DFT results

* extra Al atom adsorbed on the terminating Al/Ni layer of CsCl-type NiAl(211), unreconstructed surface: DFT-r2SCAN (remark: this method missed its lab check on pure metals' adatoms) migration energy along [011̄] 1.35 eV, diffusion activation energy Q = E_f + E_m along [011̄], stoichiometric crystal at 300 °C 1.61 eV, migration energy perpendicular to [011̄] 0.91 eV, Arrhenius activation energy for diffusion (formation + migration) at right angles to [011̄], stoichiometric material at 300 °C 1.17 eV
* anatase TiO₂ (space group I4₁/amd), interstitial silicon diffusion, path: the lowest for long-range travel, charge +4: DFT-HSE06 (remark: not checked against measurements) migration energy 1.76 eV, ΔV_m (> 0 if the migration barrier rises under compression) -2.4 Å^3, strain derivative of the migration barrier for biaxial strain in the (001) plane (tensile positive) -27 meV/%, minimum strain derivative of the migration barrier over orientations, uniaxial stress along [100] (tensile strain positive) -14 meV/%, maximum strain derivative of the migration barrier over orientations, uniaxial stress along [100] (tensile strain positive) -7 meV/%
* diffusion of the Ir vacancy in bulk CsCl-type IrAl: DFT-r2SCAN (remark: not checked against measurements) E_m 4.77 eV
* TiAlN₂ (space group I4₁/amd), interstitial copper diffusion, atomically ordered alloy: HSE06 on r2SCAN geometries (remark: not checked against measurements; a hybrid on so coarse a k-mesh is unreliable in a metal) migration barrier in all three dimensions 1.01 eV
* c-In₂O₃, fluorine–vacancy pair moving on the oxygen sublattice, path: the lowest for long-range travel, charge +3: DFT-r2SCAN (remark: the pair may not be bound; not checked against measurements) migration energy 1.11 eV
* TaN (space group P6̄m2), titanium diffusion by exchange with a vacancy, replacing tantalum, with a tantalum-site vacancy as its partner: DFT-r2SCAN (remark: not checked against measurements; a lower path may be missing; activation energies built on it missed their lab check) barrier to migration parallel to the (001) plane 3.66 eV, peak energy of the highest impurity–vacancy exchange step, measured from the most strongly bound impurity–vacancy pair 2.79 eV
* polar orthorhombic HfO₂ (space group Pca2₁), interstitial tin diffusion, path: the lowest for long-range travel along one line, charge +4: DFT-PBEsol (remark: depends on the cell's size; not checked against measurements) migration energy 2.37 eV, ΔV_m (> 0 if the migration barrier rises under compression) -1.6 Å^3, strain derivative of the migration barrier for biaxial strain in the (001) plane (tensile positive) 33 meV/%, dE_m/dε (uniaxial stress ∥ [100], tensile ε > 0) 1 meV/%
* 4H-SiC (space group P63mc), Au migration by the interstitial mechanism, path: the lowest for long-range travel within one plane, charge +1: DFT-HSE06 (remark: not checked against measurements) migration energy 0.97 eV
* diffusion of the Cu self-interstitial along the metastable form of the Σ5 (310)[001] symmetric tilt grain boundary in θ-CuAl2: DFT-r2SCAN (remark: not checked against measurements; metastable, as the host can rebuild around the defect) migration energy along [001] 0.16 eV
* diffusion of the Si vacancy in bulk tetragonal MoSi2: r2SCAN+rVV10 (remark: the same calculation in r2SCAN missed its lab check) E_m 0.59 eV
* hcp Ru (space group P63/mmc), Pd migration by the vacancy mechanism, path: the lowest for long-range travel, on Ru's site, paired with a vacancy of Ru: DFT-PBEsol migration energy 2.50 eV
* Al3Ni (space group Pnma), interstitial Ni: DFT-r2SCAN (remark: this method missed its lab check on diffusion in compounds) migration energy along a 1.39 eV, diffusion activation energy Q along the a axis, defect formation plus migration, stoichiometric composition at 300 °C 2.56 eV, migration energy E_m (∥ b) 0.82 eV, Q_b (formation plus migration), stoichiometric composition at 300 °C 1.99 eV, migration barrier along c 1.39 eV, Q∥c (formation plus migration), stoichiometric crystal at 300 °C 2.56 eV